metal-ferroelectric-metal stack of (111)-oriented Pca2_1 ZrO2 and Cu(111) electrodes at zero bias, 6 cation monolayers, single-domain state, abrupt contacts to face-centred cubic Cu strained onto the film, P defined relative to centrosymmetric cubic fluorite
functional: r²SCAN+rVV10
remark: this method missed its lab check; the electrode is strained by up to 5.3%; includes any change in the interface's bonding
change in the interfacial barrier EC − EF on ferroelectric switching (P away from minus toward the electrode): 0.14 eV
change in electron Schottky barrier height on polarization reversal, scaled to a thick film (P away from minus toward the electrode): 0.15 eV
effective interfacial screening length: 0.021 Å

short-circuited capacitor of tetragonal P4mm KNbO3(001) with Ru-terminated RuAl(001) electrodes, 17 cation layers, KO-terminated, CsCl-type RuAl strained to match the film, abrupt interfaces, single domain
functional: r²SCAN+rVV10
remark: this method missed its lab check; the electrode is strained by up to 5.8%; sensitive to the k-mesh; carriers spilled into the film in r2SCAN+rVV10, so barriers and fields reflect a pinned band edge, not the interface; includes any change in the interface's bonding
change in the interfacial barrier EC − EF on ferroelectric switching (P away from minus toward the electrode): 0.44 eV
change in electron Schottky barrier height on polarization reversal, scaled to a thick film (P away from minus toward the electrode): 0.50 eV
effective interfacial screening length: 0.059 Å